DFT results

At the HISS level, a neutral vacancy on the cobalt sublattice (VCo) (site 1 of 3) in monoclinic Co₆NiSi₇ [C2/m, No. 12] (simulation box of 28 atoms) shows a DOS near E_F (about ±0.4 eV) of 0.125 states/eV per atom, a degree of spin polarisation around E_F of 15.11 %, a net spin magnetisation per cell of 9.066 Bohr magnetons and a largest atomic spin magnetic moment of 1.243 Bohr magnetons.
At the LDA level, a tungsten substitutional on vanadium (W_V) in hexagonal vanadium diboride (substitution level 1/8) shows a DOS near E_F (about ±0.4 eV) of 0.406 states/eV per atom.
At the HSE12s level, orthorhombic Ag₁₁CuSn₃Sb [Pmm2, No. 25] shows a DOS near E_F (about ±0.4 eV) of 0.229 states/eV per atom.
At the LDA level, Ti3Re8Al [P3m1] shows a DOS near E_F (about ±0.4 eV) of 0.838 states/eV per atom.
At the r2SCAN+SOC level, Ga substituting for Al (3-fold site) in Ba2Sr3Al5Sn [P-6m2] (1 in 20) (remark: doubtful) shows a DOS near E_F (about ±0.4 eV) of 0.322 states/eV per atom.
At the PBEsol level, monoclinic Pd₆CuAs [C2/m, No. 12] shows a DOS near E_F (about ±0.4 eV) of 0.736 states/eV per atom.
According to HISS, a lanthanum substitutional on barium (LaBa) in tetragonal BaYIn₂ [P4/mmm, No. 123] (substitution level 1/8) has a DOS near E_F (about ±0.4 eV) of 0.516 states/eV per atom.
At the HSE06 level, a neutral zirconium-on-tungsten antisite defect (ZrW) in monoclinic HfZrW₂C₄ [C2/m, No. 12] (simulation box of 32 atoms) shows a DOS near E_F (about ±0.4 eV) of 0.238 states/eV per atom.
According to PBEsol, Cr2Ti2NbN5 [I4mm] (remark: not the ground state) has a DOS near E_F (about ±0.4 eV) of 0.507 states/eV per atom, a degree of spin polarisation around E_F of 15.14 % and a largest atomic spin magnetic moment of 1.976 Bohr magnetons.
According to PBEsol, an arsenic substitutional on silicon (AsSi) (8-fold site) in hexagonal Hf₅Si₄ [P6₃/mcm, No. 193] (doped with 4.17% arsenic) has a DOS near E_F (about ±0.4 eV) of 0.431 states/eV per atom.
At the r2SCAN+SOC level, tetragonal Mg₄RhCu₃ [P4/mmm, No. 123] shows a DOS near E_F (about ±0.4 eV) of 0.381 states/eV per atom.
At the r2SCAN level, Pd substituting for Cu in Ti2CuSn [P4/mmm] (1 in 8) shows a DOS near E_F (about ±0.4 eV) of 0.976 states/eV per atom.
According to r2SCAN+SOC, monoclinic Hf₃Rh₂CuGaAl₂ [Cm, No. 8] has a DOS near E_F (about ±0.4 eV) of 0.332 states/eV per atom.
According to PBEsol, a neutral Ni vacancy (site 3 of 3) in Fe2PtPdNi8 [P4/mmm] (48-atom cell) has a DOS near E_F (about ±0.4 eV) of 1.043 states/eV per atom, a degree of spin polarisation around E_F of -44.00 %, a net spin magnetisation per cell of 43.84 Bohr magnetons and a largest atomic spin magnetic moment of 2.942 Bohr magnetons.
According to vdW-DF3-opt1, Ta2Pd9Au [P4/mmm] has a DOS near E_F (about ±0.4 eV) of 0.308 states/eV per atom.
At the PBEsol level, a neutral vacancy on the niobium sublattice (VNb) (site 5 of 5) in monoclinic Nb₁₁Mo [C2/m, No. 12] (simulation box of 36 atoms) shows a DOS near E_F (about ±0.4 eV) of 1.258 states/eV per atom.
According to PBEsol, MgLa12Al3 [P4/mmm] has a DOS near E_F (about ±0.4 eV) of 1.214 states/eV per atom.
According to OFR2, an arsenic substitutional on silicon (AsSi) (site 5 of 8) in orthorhombic GeSi₈C [Imm2, No. 44] (substitution level 1/40) has a DOS near E_F (about ±0.4 eV) of 0.135 states/eV per atom.
At the r2SCAN+rVV10 level, γ′-Pt₃Al shows a DOS near E_F (about ±0.4 eV) of 0.571 states/eV per atom.
At the vdW-DF3-opt2 level, a gold substitutional on silver (AuAg) in orthorhombic NbMo₅PtAg [Pmm2, No. 25] (substitution level 1/4) shows a DOS near E_F (about ±0.4 eV) of 1.000 states/eV per atom.
At the LDA level, a neutral oxygen interstitial defect (Oᵢ) in cubic WIr₃ [Pm-3m, No. 221] (simulation box of 32 atoms) shows a DOS near E_F (about ±0.4 eV) of 0.709 states/eV per atom.
At the r2SCAN-L level, a neutral Ga-on-Ti antisite (14-fold site) in Ti6Ga2N [P4/mmm] (36-atom cell) shows a DOS near E_F (about ±0.4 eV) of 1.030 states/eV per atom.
According to r2SCAN+SOC, Cd substituting for Mg in Mg2Sc6CO [Fm-3m] (1 in 6) has a DOS near E_F (about ±0.4 eV) of 0.760 states/eV per atom.
According to HSE06, orthorhombic Ir₄CuAlGa₂ [Amm2, No. 38] has a DOS near E_F (about ±0.4 eV) of 0.222 states/eV per atom and a ΔH_mix relative to Ir₄CuGa₃ (I4/mmm) and Ir₄CuAl₃ (I4/mmm) of 3.060 meV per atom.
According to r2SCAN, a selenium substitutional on phosphorus (SeP) (next to 4 B) in tetragonal InB₃P₄ [P-4m2, No. 115] (doped with 12.5% selenium) has a DOS near E_F (about ±0.4 eV) of 0.193 states/eV per atom.
At the r2SCAN level, the neutral fluorine self-interstitial (Fᵢ) in triclinic AgSnF₆ [P-1, No. 2] (simulation box of 32 atoms) shows a DOS near E_F (about ±0.4 eV) of 0.354 states/eV per atom.
At the HSE06 level, Ag2CuAlSe4 [I-4] shows a DOS near E_F (about ±0.4 eV) of 0.548 states/eV per atom.
At the HSE06 level, monoclinic Sr₂IrCdIn [Cm, No. 8] shows a DOS near E_F (about ±0.4 eV) of 0.516 states/eV per atom and a ΔH_mix relative to Sr₂IrCd₂ (C2/m) and Sr₂IrIn₂ (C2/m) of 5.784 meV per atom.
According to r2SCAN, Sb substituting for Ge (site 6 of 8) in SnGe2 [Cm] (1 in 24) has a DOS near E_F (about ±0.4 eV) of 0.173 states/eV per atom.
At the r2SCAN level, the neutral iridium self-interstitial (Irᵢ) in tetragonal BaIrRhB₂ [I-4m2, No. 119] (simulation box of 25 atoms) shows a DOS near E_F (about ±0.4 eV) of 0.252 states/eV per atom.
According to r2SCAN-L, TiPtSe3Te [P3m1] has a DOS near E_F (about ±0.4 eV) of 0.454 states/eV per atom.
At the r2SCAN level, orthorhombic Pd₄AgHg₂ [Immm, No. 71] shows a DOS near E_F (about ±0.4 eV) of 0.314 states/eV per atom, a G_H of 38.88 GPa, an E_Hill of 106.7 GPa, a ΔH_mix relative to Pd₄Ag₃ (Immm) and Pd₄Hg₃ (Immm) of -22.64 meV per atom, a Voigt-Reuss-Hill Poisson ratio ν_VRH of 0.371 and a v_L (polycrystal) of 3.782 km s⁻¹.